DFT results

[DFT-LDA] tetragonal gold(I) bromide (space group P4₂/ncm), 2D form, 1 layer (remark: doubtful): hole mass (harmonic mean over directions) = 0.799 m_e
[PBE+D4] AlGaCl6 (space group C2), sheet, 2 layers: hole mass (harmonic mean over directions) = 2.143 m_e
[GGA-PBE] monoclinic NbO₁₀Sb₂V (space group Pm) (remark: doubtful): hole mass (harmonic mean over directions) = 7.200 m_e
[PBE+D3(BJ)] monoclinic PtS₃SeSn (space group Pm), 2D form, 1 layer: hole mass (harmonic mean over directions) = 0.490 m_e
[DFT-LDA] rhombohedral ordered LiTa₀.₅Nb₀.₅O₃ (space group R3): hole mass (harmonic mean over directions) = 1.911 m_e
[RPBE+D3] trigonal CdMg₃Te₆Zn₂ (space group P31m): hole mass (harmonic mean over directions) = 0.309 m_e
[GLLB-SC] monoclinic S₃Se₃Sn₂Zr (space group Cm): hole mass (harmonic mean over directions) = 0.464 m_e
[GLLB-SC] orthorhombic ordered Sb₂S₁.₅Se₁.₅ (space group Pmn2₁): hole mass (harmonic mean over directions) = 0.941 m_e
[r²SCAN+D3(BJ)] monoclinic HfPt₃S₃Se₅ (space group Pm): hole mass (harmonic mean over directions) = 2.294 m_e
[r²SCAN] trigonal Br₂IP₃Zn₆ (space group P31m) (remark: doubtful): hole mass (harmonic mean over directions) = 0.284 m_e
[PBE+D3(BJ)] monoclinic ordered BiSbSe₁.₂₅S₀.₂₅Te₁.₅ (space group Pm) (remark: doubtful: the gap is so narrow that the bands may be inverted): hole mass (harmonic mean over directions) = 0.179 m_e
[DFT-LDA] CsKPdF6 (space group F-43m) (remark: doubtful): hole mass (harmonic mean over directions) = 9.129 m_e
[GGA-PBE] tetragonal BaHf₂O₆Pb (space group P4/mmm) (remark: doubtful): hole mass (harmonic mean over directions) = 1.681 m_e
[PBE+D3(BJ)] tetragonal CdMoO₆Te (space group P4̄2₁m): hole mass (harmonic mean over directions) = 1.846 m_e
[GGA-PBE] triclinic ordered Mg₀.₂₅Zn₀.₇₅Ge₀.₅Si₀.₅N₂ (space group P1): hole mass (harmonic mean over directions) = 1.465 m_e, energy of mixing from Mg2GeSiN4 and Zn2GeSiN4 in the Pc structure = 0.315 meV/atom
[PBE+D3(BJ)] SrFI (space group P4/nmm) (remark: doubtful): hole mass (harmonic mean over directions) = 0.876 m_e